Computed values

1. Sr3C4Te in C2/m: HSE06 calculated Eg^dir 2.74 eV
2. Ag2Al2TeS3 in C2: HSEsol calculated Eg^dir 2.55 eV, calculated SOC-corrected band gap 2.49 eV, D_calc 4.51 g/cm3, energy relative to competing phases 62 meV/atom
3. BaCaSc2O5 in P4/mmm: HSE06 calculated Eg^dir 3.83 eV, D_calc 4.56 g/cm3, energy relative to competing phases 62 meV/atom
4. CuMgBeInTe4 in I-4: HSE06 calculated Eg^dir 1.54 eV, calculated SOC-corrected band gap 1.29 eV